Calculated properties

## nickelous oxide (NiO) [Fm-3m, no. 225], temperature: 300, mass of: O, mass: 4.0
Boltzmann equation in r²SCAN+U, with O's mass set to 4 results
mean phonon Γ/ω at 300 K (r2SCAN+U BTE, atomic mass of one species altered): 1.20 %
off-diagonal fraction of the phonon thermal conductivity at 300 K in an r2SCAN+U BTE calculation with the mass of one atomic species changed: 0.00 %
τ$_{4ph}$⁻¹/τ$_{tot}$⁻¹ of heat-carrying modes (300 K, BTE, r²SCAN+U, modified mass for one element): 9.0 %
mean free path Λ$_{50}$ at which the normalised cumulative κ$_{lat}$ reaches 0.5 (r²SCAN+U BTE, one element's mass modified, T = 300 K): 173.2 nm